We ran r2SCAN+rVV10 on a Ga atom (in ClGa; bonded to Cl, and to 3 Ru of the surface) of reacted GaCl3 (split into ClGa (on Ru) and 2 × Cl (on Ru)) on clean Ru(0001) surface (coverage 0.99 per nm²) (remark: other products may be lower) and found that its bond length d(Ga-Cl) is 2.12 Å, its length of the shortest bond from gallium to surface ruthenium is 2.53 Å, its length of the longest bond from gallium to surface ruthenium is 2.57 Å and its height above the topmost non-hydrogen atom of the adsorbate-free surface is 2.0 Å.